(2×1) Si(100) dimer surface with NH₂–dimer–H units, NH₂ consistently on the same side of the row, recoil ejection of H from the surface, single recoil event of 3.684 eV, H knocked outward at 0° to the surface normal, starting 0.89 Å below the highest atom, 1 H-Si bond to the substrate, 1.18 nm² supercell at 0 K; r²SCAN molecular dynamics; outward normal displacement of H at t = 2.14 fs 0.53 angstrom; outward normal displacement of H at t = 4.89 fs 1.06 angstrom; outward normal displacement of H at t = 8.94 fs 1.57 angstrom; outward normal displacement of H at t = 14.64 fs 2.07 angstrom